First-principles data

We ran DFT-PBEsol on PtNi3 [Cmmm, no. 65] (+3% shear deformation between [010] and [100]) and found that its computed electronic band gap is 0.00 eV.

When FeNbO2Se2 [Cmmm, no. 65] (same cell size and shape as AlNbO2Se2) is calculated with SCAN (remark: doubtful), the computed electronic band gap is 0.00 eV.

We ran HSE06@PBE on a 2D slab of SnSb2S2Te2 (+0.5% in-plane biaxial strain) and found that its computed electronic band gap is 0.62 eV.

We ran DFT-PBE on NbRu3O8 [R-3, no. 148] (-3.6% strain along [1-100], no Poisson relaxation) and found that its computed electronic band gap is 0.00 eV.